r2SCAN meta-GGA run on niobium tungsten oxide (NbWO4) [No. 65], (100)-oriented surface, 14.0 Å film finished: density of states within about 0.2 eV of the Fermi level = 0.496 states/eV per atom
HSEsol run on W2Se3S, As substituting for S in a sheet, 25% As finished: calculated widest gap near the Fermi level = 1.538 eV, calculated gap between filled and empty levels = 0.512 eV, largest spin moment on one atom = 0.155 μB
DFT (PBE) run on TiO2 [I4/mmm] finished: calculated band gap = 1.58 eV; vs measured: TiO2 (anatase, I41/amd): band gap 3.2 eV
DFT (PBE) run on Ta3Ga2 [P4/mbm], Si substituting for Ga, 25% Si finished: lattice constant a = 6.856 Å, lattice constant c = 3.516 Å, mean distance from the doped site to its 9 nearest neighbours = 2.627 Å, change in volume per atom = -1.372 %
PBE+D3(BJ) run on Sn4S5Se3 [No. 156], substitutional Bi on the Sn site (BiSn) (site 4 of 4), 8.33% Bi finished: lattice constant a = 3.738 Å, lattice constant c = 23.57 Å, mean distance from the doped site to its 6 nearest neighbours = 2.829 Å, change in volume per atom = 0.588 %
DFT (PBEsol) run on CsKHCl [No. 99], substitutional S on the Cl site (SCl), 1 in 8 (remark: doubtful: the moment doesn't fit the electron count, so bands are partly filled on this k-mesh) finished: net spin moment of the cell = 0.540 μB, largest spin moment on one atom = 0.115 μB
PBE+D3(BJ) run on hafnium tantalum selenide (HfTaSe4) [No. 10] finished: density of states within about 0.2 eV of the Fermi level = 0.345 states/eV per atom
vdW-DF-cx run on intermetallic Li2AgPd (110) surface [No. 225], 8.4 Å film finished: work function = 3.76 eV